We ran DFT-r2SCAN on CaIr2O5 (#6) and found that its E_form is -1.45 eV/atom.
When Ag3Sn6As (Pm) is calculated with DFT-r2SCAN, the E_form is 0.03 eV/atom.
We ran DFT-r2SCAN on Ta2Zn4N (#143) and found that its atomic volume is 13.8 A^3/atom.
We ran DFT-r2SCAN on Mg2Be9Si2 (#140) and found that its bulk modulus is 98 GPa.